{"formula": "the reaction TiF4* → TiF3* + F* on Si-terminated C54-TiSi2(111) precovered with 8.8 CH3 per nm²", "case": "1.36 nm² cell", "xc": "rev-vdW-DF2", "remark": "the surface itself rearranges; the layer rearranges into a higher form than its reference, and a lower one may exist; may include a further rebuilding of the surface; DFT didn't follow the whole path", "Ti-F bond length in the transition state (breaking bond) [angstrom]": 2.79, "imaginary frequency of the transition state (magnitude, rigid slab) [cm^-1]": 14, "q_ads(TS), net Bader charge [e]": -0.74, "ΔE_ZPE‡ for the forward reaction [eV]": 0.00}